DFT results

B3LYP-D4/C-PCM with no outer waters gives the Te(PO4)(OH)5²⁻ ion in water solution (octahedral, singlet, ligand bound by 1 phosphoryl O; ligand, in any protonation state: phosphate) a phosphoryl O–Te bond distance of 1.976 Å, a shortest Te–OH bond length of 1.958 Å and a maximum Te–OH bond distance of 1.986 Å.